SevenNet-0 (machine-learned potential) run on SnTaNbSO5 (space group Cm) (remark: doubtful: the cell and its end members may not have kept one structure) finished: enthalpy of mixing ΔH_mix from the Cm end members SnTaNbO6 and SnTaNbS6 = 24.57 meV/atom